DFT results

PBEsol run on bare aluminum (111) substrate, band of the skeletal bend at C bonded to Mo and O (mixed with the skeletal bend at Mo bonded to three Al and five C; the 4th highest in wavenumber of 4 such; one mode per cell) at the reacting site after the step Mo(CO)6 → Mo(CO)5* + CO*, in-plane cell area of 1.1 nm² (remark: not checked against measurements; the product may have lower forms) finished: infrared intensity (per cell, field normal to the surface) = 0.0 km/mol
r²SCAN molecular dynamics run on initially bare TiN(100) with 2.8 O_N substitutions per nm², recoil ejection of TiO2 from the surface, Ti at z_top − 0.22 Å (z_top = highest atom), TiO₂ kicked as one unit along the outward normal with its shared ligands, bonded to the surface via 3 Ti-N and 8 O-Ti, A = 0.71 nm², T = 0 K, 16.18 eV recoil, single trajectory finished: magnetic moment within the TiO2's atomic spheres (at 90.34 fs) = 0.47 μB, magnetic moment within the TiO2's atomic spheres (at 116.22 fs) = 0.33 μB, magnetic moment within the TiO2's atomic spheres (at 145.8 fs) = 0.07 μB, magnetic moment within the TiO2's atomic spheres (at 181.32 fs) = 0.02 μB